orthorhombic potassium cadmium fluoride | r2SCAN | formation energy from the elements: -2.71 eV/atom
LiNiN (space group P4/mmm) | r²SCAN+rVV10 | formation energy from the elements: -0.16 eV/atom